DFT results

r2SCAN-L gives the lutetium scandium carbide Lu5Sc3C6 [P1] (remark: doubtful: it includes the strain energy of another functional's geometry) an energy of mixing from Sc4C3 and Lu4C3 in the I-43d structure of 10.71 meV/atom.